Calculated properties

SnGe2Si3N8 (Pm), at 15 GPa
functional: r2SCAN
lowest optical phonon at the zone centre (negative if imaginary): 70.24 cm⁻¹
mean electronic relative permittivity: 4.624
long-wavelength refractive index (mean over directions): 2.150

Ga4Na9 (Cmcm), (001)-plane biaxial strain: +3%
functional: r2SCAN
remark: doubtful
density of states within about 0.4 eV of the Fermi level: 0.358 states/eV per atom

BeCd2HgTe4 (Pm), +0.75% biaxial strain in the (010) plane
functional: PBE
lattice constant a: 6.476 Å
lattice constant b: 4.456 Å
lattice constant c: 9.089 Å
density: 5.981 g/cm³
mean distance to the nearest neighbour: 2.672 Å
shortest distance from Hg to its first shell of neighbours: 2.859 Å

Y4S5O (Cm)
functional: r2SCAN
computed band gap: 2.30 eV